r2SCAN+rVV10 run on zinc-blende InP, chromium interstitial finished: distance between Cr and its nearest neighbor P in the +2 charge state = 2.47 angstrom
HSE06 hybrid DFT run on In4AsP3 in P-43m, interstitial Cr, an ordered alloy finished: distance between Cr and its nearest neighbor P in the +2 charge state = 2.48 angstrom